α-AlF3(01-12) at its sixfold-coordinated site, reaction AlH* + F* + H2(g) → AlH2* + HF(g) at a top Al atom (originally bonded to 6 F), 1.92 nm² cell
functional: HSE06-D3(BJ)//r²SCAN+rVV10
remark: not checked against measurements
reaction energy of the ligand's uptake: 2.08 eV